Crystal & Symmetry & System & Functional & Remark & Result \\
\hline
Co$_{4}$HfGe$_{6}$ & I$\bar{4}$2m & $\mathrm{Zn_{Ge}}$ defect (site 1 of 2), sublattice concentration 1/18 & PET-OMat-S (machine-learned potential) & - & energy of substitution 0.03 eV \\
HgCd$_{2}$SeTe$_{2}$ (010) surface & Cm & 4.5 Å thin film & HSE06 & - & E$_{surf}$ 0.16 J m-2 \\
TlKCl$_{2}$ (110) surface & Fm$\bar{3}$m & 8.0 Å thin film & WC & - & electron affinity (EA) 2.38 eV \\
ordered Sn$_{0.25}$Ge$_{0.75}$ (11$\bar{2}$0) surface & R$\bar{3}$ & 5.2 Å thin film & HSE06 & - & average DOS within approximately ±0.2 eV of the Fermi level 0.274 states/eV per atom \\
HfLi$_{2}$Na$_{2}$O$_{4}$ & C2/m & - & SevenNet-l3i5+D3(BJ) (machine-learned potential) & - & K$_{0}$ 75 GPa \\
Mn4IrCoSi2 & P-4m2 & Rh substituting for Ir, 1 in 4 & PET-OMat-S (machine-learned potential) & - & energy of substitution -0.05 eV \\
Sn$_{4}$MnMg & Fmmm & $\mathrm{Mn_{i}}^{×}$ defect, periodic cell with 24 atoms & LDA & - & average DOS within approximately ±0.4 eV of the Fermi level 0.618 states/eV per atom; spin polarization near the Fermi level -0.17 %; total magnetization of the cell 2.651 μB; largest local spin magnetic moment μ$_{spin}$ 2.621 μB \\
Ni$_{2}$Ge & P6$_{3}$/mmc & $\mathrm{Cd_{Ge}}$ defect, sublattice concentration 1/12 & vdW-DF2 & doubtful: it includes the strain energy of another functional's geometry & energy of substitution 0.56 eV \\
tetragonal BaO2 & I4/mmm & B substituting for O, 1 in 16 & TM & doubtful: it includes the strain energy of another functional's geometry & energy of substitution 3.31 eV \\
Al$_{3}$V$_{12}$Ge & Pmmm & $\mathrm{Ga_{Al}}$ defect (site 2 of 2), sublattice concentration 1/6 & PBEsol & - & average DOS within approximately ±0.4 eV of the Fermi level 1.347 states/eV per atom \\
Co3Sn7 & Im-3m & neutral Sn vacancy (7-fold site), 40-atom cell & LDA & - & average DOS within approximately ±0.4 eV of the Fermi level 0.481 states/eV per atom \\
TiCoScSi$_{2}$ (010) surface & C2/m & 7.7 Å thin film & r2SCAN & - & work function Φ 4.30 eV \\
Mo$_{3}$Se$_{3}$I & R$\bar{3}$ & $\mathrm{Se_{I}}^{×}$ defect, 28-atom supercell, referenced to the pure elements & PBEsol & - & ΔE$_{f}$ 0.28 eV \\
Ga$_{2}$Pd$_{2}$ScLa & P$\bar{3}$m1 & - & PBEsol+DMFT & - & max. long-lived d moment (PM state) 0.012 μB; highest instantaneous on-site magnetic moment of the d electrons 0.770 μB; quasiparticle mass enhancement factor m*/m$_{b}$ 1.005 \\
CoLa$_{2}$Ba & P$\bar{3}$m1 & - & HISS & - & average volume per atom 37.8 Å³/atom \\
Zn$_{2}$SnCs$_{2}$Te$_{4}$ (010) surface & C2/m & 9.0 Å thin film & vdW-DF3-opt1 & doubtful: it includes the strain energy of another functional's geometry & E$_{surf}$ 0.34 J m-2 \\